Computed values

formula, case, theory, remark, log10 of the Mo(110)/HfO₂ uptake rate ratio at 250 °C
bare Mo(110) vs. a-HfO₂ (6.7 OH/nm²), "initial uptake of MoO2Cl2 after the inhibitor (dimethylamino)trimethylsilane (100 Pa; a full layer wherever it stays), precursor pressure at the surface 10 Pa", transition-state theory on r²SCAN+rVV10 (no better than guessing on published processes), "this method missed its lab check on sticking probabilities; first steps on ideal surfaces, not a film's selectivity; one patch of a glass that a learned potential made; this approach missed its lab check on selectivity; uptake on Mo(110) may be too high", 2.0